the reaction Mo(cyclo[CCHCHCHCH])(Cp)* → Mo(Cp)* + cyclo[CCHCHCHCH]* on Mo/Si-terminated tetragonal MoSi2(110) was studied in harmonic transition-state theory on rev-vdW-DF2 (remark: this method missed its lab check on barriers; the saddle has no imaginary mode on a rigid slab), where its log10 of the backward rate constant in s⁻¹ (300 °C, per site at unit coverages) equals 8.6. Within optB88-vdW//rev-vdW-DF2, adsorbed NiCl on Si-terminated NiSi₂(111) carrying 8.7 pre-adsorbed Cl per nm² (1.15 nm² cell) (remark: the same calculation in rev-vdW-DF2 missed its lab check on clean surfaces; the surface itself rearranges; the layer rearranges into a higher form than its reference, and a lower one may exist) is found to have a formation energy (against Ni(s), HCl(g) and H2(g)) of 0.06 eV and a change in adsorption energy from the clean surface (positive if weaker) of 1.42 eV.